formula & space group & case & functional & theoretical band gap [eV] & lab value \\
\hline
FeS & I-4m2 & - & DFT (PBE) & 0.0 & FeS (P-62c): band gap 0.1 eV (p-type) \\
MoW₂Nb₃ & P3m1 & - & optB88-vdW & 0.0 & - \\
SnGeSi₆ & P4̄2m & at 1.5 GPa & DFT-LDA & 0.0 & - \\
ZrSiO₄ & Cmmm & - & GW (G₀W₀@LDA) & 3.4 & ZrSiO4 (body-centred tetragonal, I41/amd): band gap 6.5 eV (approximate experimental value) \\
Al₇GaN₈ & Cm & - & PBE0@PBE & 5.8 & - \\
ZnSe & F4̄3m & on the lattice of ZnS & DFT (PBEsol) & 1.9 & unstrained ZnSe (phase not stated): band gap 2.7 eV (300 K, direct; zincblende and wurtzite not distinguished) \\
Zr₂La₂O₇ & Fd3̄m & - & DFT-LDA & 3.8 & - \\
HfSi₂O₆ & C222 & at 12 GPa & DFT (PBEsol) & 4.6 & - \\
AlBP2 & P-6m2 & - & GW (G₀W₀@PBE) & 1.1 & - \\
Ge₂SbScS₅ & P3m1 & - & HSE06 hybrid DFT & 1.1 & - \\
Zn₂CdMgO₄ & P1 & P1 order with 73% unlike pairs & DFT (PBE) & 0.9 & - \\
Cu₂NiCo & P3m1 & -1% biaxial strain in the (0001) plane & DFT-LDA & 0.0 & - \\